We ran PBEsol+U on a 2D slab of CeNI and found that its ionization energy is 6.00 eV.
When a 2D slab of NbReSe4 is calculated with DFT-PBEsol, the ionization energy is 5.37 eV.
We ran LAK on a 2D slab of ScSb3Se4Te2 (+3% in-plane uniaxial strain perpendicular to the shortest lattice vector) (remark: doubtful) and found that its ionization energy is 5.82 eV.
When a 2D slab of AgAs2BiSe6 (in the unit cell of AgP2BiSe6) is calculated with DFT (LDA) (remark: doubtful), the ionization energy is 5.77 eV.
We ran DFT-PBEsol on a 2D slab of indium(III) iodide and found that its ionization energy is 6.31 eV.
When a 2D slab of SnInBiTe4 is calculated with DFT-HSE06 (remark: doubtful), the ionization energy is 5.41 eV.
When a 2D slab of As2Sb2STe5 is calculated with DFT-r2SCAN, the ionization energy is 4.64 eV.
We ran DFT-r2SCAN on a 2D slab of ordered SnSe0.5Te0.5 (biaxial in-plane strain ε = +1.2%) and found that its ionization energy is 4.36 eV.
We ran DFT-HSE06 on a 2D slab of chromium(III) oxychloride (ΔL/L_0 = +1% along the in-plane direction orthogonal to a shortest lattice vector, other dimensions clamped) and found that its ionization energy is 7.74 eV.
We ran DFT-HSE06 on a sheet of WS2 (-1% biaxial strain in its plane) and found that its ionization energy is 6.21 eV.
We ran DFT (LDA) on a 2D slab of lead(II) iodide (biaxial in-plane strain ε = -0.5%) and found that its ionization energy is 6.34 eV.
When a 2D slab of hafnium disulfide is calculated with DFT-r2SCAN, the ionization energy is 6.73 eV.
When a 2D slab of Ge2Bi2Te5 is calculated with revTPSS, the ionization energy is 5.08 eV.
We ran DFT-PBEsol on a sheet of Hf2S3Se and found that its ionization energy is 5.93 eV.
We ran DFT-r2SCAN on a 2D slab of Sn3TeSeS4 (remark: doubtful) and found that its ionization energy is 6.34 eV.
When a 2D slab of GaB3N2P2 (ΔL/L_0 = +2% along the in-plane direction orthogonal to a shortest lattice vector, other dimensions clamped) is calculated with vdW-DF3-opt2 (remark: doubtful), the ionization energy is 5.37 eV.
When a 2D slab of tin disulfide is calculated with HSE06@PBE, the ionization energy is 7.37 eV.
We ran DFT-HSE06 on a 2D slab of ordered GeSe0.5Te0.5 (biaxial in-plane strain ε = +0.75%) and found that its ionization energy is 4.71 eV.
We ran DFT (LDA) on a 2D slab of B2NAs and found that its ionization energy is 5.36 eV.
We ran HSE06@PBE on a sheet of As4S3Te3 (-1.5% biaxial strain in its plane) (remark: doubtful) and found that its ionization energy is 5.95 eV.
When a 2D slab of ScGeBiTe4 (biaxial in-plane strain ε = +3%) is calculated with DFT-HSE06 (remark: doubtful), the ionization energy is 6.31 eV.
We ran DFT-r2SCAN on a 2D slab of aluminium oxychloride (in the unit cell of VOCl) and found that its ionization energy is 8.47 eV.
When a 2D slab of ordered HfSe0.75Te1.25 (biaxial in-plane strain ε = +0.75%) is calculated with DFT-r2SCAN, the ionization energy is 5.00 eV.
We ran DFT-PBEsol on a sheet of InS and found that its ionization energy is 6.40 eV.